{"compound": "tetragonal AuFeCaP", "space_group": "#129", "method": "r²SCAN", "Néel temperature [K]": 378, "magnon velocity (minimum) [km s⁻¹]": 10}
{"compound": "TiNbZn", "space_group": "Fmm2", "method": "r²SCAN", "Néel temperature [K]": 131, "maximum spin wave speed c_max [km s⁻¹]": 13}
{"compound": "monoclinic VMn₂Tl₂Se₄", "space_group": "#12", "method": "r²SCAN", "Néel temperature [K]": 311}
{"compound": "orthorhombic Hf₂EuSrO₆", "space_group": "#65", "method": "r2SCAN+U", "Néel temperature [K]": 1.1, "mean-field transition temperature TMF [K]": 1.6, "paramagnetic Curie temperature θp [K]": 0.55, "spin-wave bandwidth [meV]": 0.20, "maximum spin wave speed c_max [km s⁻¹]": 0.033, "magnon velocity (minimum) [km s⁻¹]": 0.02}
{"compound": "Sr2YGaCr2O7", "space_group": "Ima2", "method": "r²SCAN", "Néel temperature [K]": 367, "mean-field transition temperature TMF [K]": 1060, "paramagnetic Curie temperature θp [K]": -1180}
{"compound": "monoclinic WEuF₆", "space_group": "#12", "method": "r2SCAN+U", "Néel temperature [K]": 28, "mean-field transition temperature TMF [K]": 39, "paramagnetic Curie temperature θp [K]": 15, "spin-wave bandwidth [meV]": 12, "maximum spin wave speed c_max [km s⁻¹]": 0.79}
{"compound": "ZrFeAs", "space_group": "Pnma", "method": "r²SCAN", "Néel temperature [K]": 553, "magnon velocity (minimum) [km s⁻¹]": 17}
{"compound": "B2 IrY", "space_group": "#221", "method": "r²SCAN", "Néel temperature [K]": 79, "mean-field transition temperature TMF [K]": 107, "paramagnetic Curie temperature θp [K]": 101, "spin-wave bandwidth [meV]": 661}
{"compound": "hexagonal Zn₅Eu", "space_group": "#191", "experiment": "Curie-Weiss temperature = -18 K (CaCu5 type); Zn5Eu (phase not stated): Néel temperature = 10.6 K (Mossbauer spectroscopy)", "method": "r2SCAN+U", "Néel temperature [K]": 12, "mean-field transition temperature TMF [K]": 20, "paramagnetic Curie temperature θp [K]": -34, "spin-wave bandwidth [meV]": 3.1, "maximum spin wave speed c_max [km s⁻¹]": 2.1}
{"compound": "orthorhombic Ti₂ZrGe", "space_group": "#63", "method": "r²SCAN", "remark": "The state that began with all its spins parallel has lost its moments, and lies 13 meV per spin above this order in r2SCAN, which is far less than parallel spins do in the model. So its spins don't follow the model, and none of these values can be relied on", "Néel temperature [K]": 102}
{"compound": "tetragonal MnSrGe", "space_group": "#129", "method": "r²SCAN", "Néel temperature [K]": 281, "mean-field transition temperature TMF [K]": 740, "spin-wave bandwidth [meV]": 86, "maximum spin wave speed c_max [km s⁻¹]": 24, "magnon velocity (minimum) [km s⁻¹]": 14}
{"compound": "V3NiAu", "space_group": "I4mm", "method": "r²SCAN", "remark": "The state that began with all its spins parallel has lost its moments, and lies 14 meV per spin above this order in r2SCAN, which is far less than parallel spins do in the model. So its spins don't follow the model, and none of these values can be relied on", "Néel temperature [K]": 250, "mean-field transition temperature TMF [K]": 462, "paramagnetic Curie temperature θp [K]": -309, "maximum spin wave speed c_max [km s⁻¹]": 59}
{"compound": "tetragonal Ni₂EuSi₂", "space_group": "#139", "method": "r2SCAN+U", "Néel temperature [K]": 65, "mean-field transition temperature TMF [K]": 87, "paramagnetic Curie temperature θp [K]": 16, "spin-wave bandwidth [meV]": 8.8, "maximum spin wave speed c_max [km s⁻¹]": 2.7}
{"compound": "Ti3Te", "space_group": "P21/m", "method": "r²SCAN", "remark": "The state that began with all its spins parallel has lost its moments, and lies 6.4 meV per spin above this order in r2SCAN, which is far less than parallel spins do in the model. So its spins don't follow the model, and none of these values can be relied on", "Néel temperature [K]": 66, "mean-field transition temperature TMF [K]": 112, "paramagnetic Curie temperature θp [K]": -157, "spin-wave bandwidth [meV]": 185, "maximum spin wave speed c_max [km s⁻¹]": 60, "magnon velocity (minimum) [km s⁻¹]": 27}
{"compound": "NiIr2Pt", "space_group": "P4mm", "method": "r²SCAN", "Néel temperature [K]": 126, "mean-field transition temperature TMF [K]": 139, "paramagnetic Curie temperature θp [K]": 107, "spin-wave bandwidth [meV]": 175}
{"compound": "hexagonal Ga₉Fe₂Ba", "space_group": "#191", "method": "r²SCAN", "remark": "With all its spins parallel, the crystal lies 96 meV per spin above this order in r2SCAN, which is far more than in the model. So its spins don't follow the model, and none of these values can be relied on", "Néel temperature [K]": 198, "paramagnetic Curie temperature θp [K]": -33, "spin-wave bandwidth [meV]": 264, "maximum spin wave speed c_max [km s⁻¹]": 96}